{"formula": "hexagonal HfNiCuAl", "sg": "P6_3mc, No. 186", "xc": "r2SCAN", "states at the Fermi level per eV per atom of its element (Hf 5d)": 1.00, "states at the Fermi level per eV per atom of its element (Ni 3d)": 0.64, "states at the Fermi level per eV per atom of its element (Cu 3d)": 0.17, "states at the Fermi level per eV per atom of its element (Al 3p)": 0.40}
{"formula": "orthorhombic Ca6Pt5Ag", "sg": "Cmmm, No. 65", "xc": "r2SCAN", "states at the Fermi level per eV per atom of its element (Ca 3d)": 0.10, "states at the Fermi level per eV per atom of its element (Pt 5d)": 0.082, "states at the Fermi level per eV per atom of its element (Ag 4d)": 0.013}
{"formula": "Sc11Pd4Au9", "sg": "Cmmm", "xc": "r2SCAN", "states at the Fermi level per eV per atom of its element (Sc 3d)": 0.84, "states at the Fermi level per eV per atom of its element (Pd 4d)": 0.095, "states at the Fermi level per eV per atom of its element (Au 5d)": 0.089}
{"formula": "Y2CuAl", "sg": "P4/mmm", "xc": "r2SCAN", "states at the Fermi level per eV per atom of its element (Y 4d)": 0.91, "states at the Fermi level per eV per atom of its element (Cu 3d)": 0.13, "states at the Fermi level per eV per atom of its element (Al 3p)": 0.36}
{"formula": "monoclinic GaTi5S8", "sg": "Cm, No. 8", "xc": "r2SCAN", "states at the Fermi level per eV per atom of its element (Ga 4s)": 0.018, "states at the Fermi level per eV per atom of its element (Ga 4p)": 0.074, "states at the Fermi level per eV per atom of its element (Ti 3d)": 0.95, "states at the Fermi level per eV per atom of its element (S 3p)": 0.076}
{"formula": "Sc5TiIn6", "sg": "Immm", "xc": "r2SCAN", "states at the Fermi level per eV per atom of its element (Sc 3d)": 0.76, "states at the Fermi level per eV per atom of its element (Ti 3d)": 0.50, "states at the Fermi level per eV per atom of its element (In 5s)": 0.023, "states at the Fermi level per eV per atom of its element (In 5p)": 0.16}
{"formula": "tetragonal SrZn2GaSi", "sg": "I4mm, No. 107", "xc": "r2SCAN", "states at the Fermi level per eV per atom of its element (Sr 4d)": 0.31, "states at the Fermi level per eV per atom of its element (Zn 3d)": 0.010, "states at the Fermi level per eV per atom of its element (Ga 4s)": 0.017, "states at the Fermi level per eV per atom of its element (Ga 4p)": 0.40, "states at the Fermi level per eV per atom of its element (Si 3p)": 0.20}
{"formula": "cubic Cs2KZnF6", "sg": "Fm-3m, No. 225", "xc": "r2SCAN", "states at the Fermi level per eV per atom of its element (Zn 3d)": 2.05, "states at the Fermi level per eV per atom of its element (F 2p)": 0.99}
{"formula": "tetragonal Ti5Fe4Ir", "sg": "P4/mmm, No. 123", "xc": "r2SCAN", "states at the Fermi level per eV per atom of its element (Ti 3d)": 0.37, "states at the Fermi level per eV per atom of its element (Fe 3d)": 0.62, "states at the Fermi level per eV per atom of its element (Ir 5d)": 0.17}
{"formula": "LaNi2Si", "sg": "R-3m", "xc": "r2SCAN", "states at the Fermi level per eV per atom of its element (La 5d)": 0.68, "states at the Fermi level per eV per atom of its element (La 4f)": 0.065, "states at the Fermi level per eV per atom of its element (Ni 3d)": 0.44, "states at the Fermi level per eV per atom of its element (Si 3p)": 0.36}
{"formula": "cubic TaSeAt", "sg": "F-43m, No. 216", "xc": "r2SCAN+rVV10", "states at the Fermi level per eV per atom of its element (Ta 5d)": 1.52, "states at the Fermi level per eV per atom of its element (Se 4p)": 0.23, "states at the Fermi level per eV per atom of its element (At 6p)": 0.094}
{"formula": "tetragonal SrIrZn2Ga", "sg": "P4/mmm, No. 123", "xc": "r2SCAN", "states at the Fermi level per eV per atom of its element (Sr 4d)": 0.83, "states at the Fermi level per eV per atom of its element (Ir 5d)": 0.38, "states at the Fermi level per eV per atom of its element (Zn 3d)": 0.006, "states at the Fermi level per eV per atom of its element (Ga 4s)": 0.009, "states at the Fermi level per eV per atom of its element (Ga 4p)": 0.29}